First-principles data

When a Ni dopant on a Ti site in tetragonal strontium titanium trioxide (I4/mcm, No. 140) (charge -2, spin 1, about C4h symmetry, nucleus: Ti with 6 O at 1.82 to 2.05 Å, 3.85 Å from the atom with the most spin, mean of 6 alike) is calculated with r2SCAN on HSE06 geometries (remark: some of the distortion may be the host's own), the net spin on the atom (in its Voronoi cell) is 0.011 electrons.